Simulation summary

When W2S3Se in P-3m1 is calculated with HSE (remark: doubtful: it includes the strain energy of another functional's geometry), the E − E(P3m1 ordering) is 0.625 meV per atom.
When Zn2SeTe in Pmn2_1 (Pm site ordering, fraction of unlike pairs = 50%) is calculated with GGA-PBEsol, the E − E(P3m1 ordering) is -7.431 meV per atom.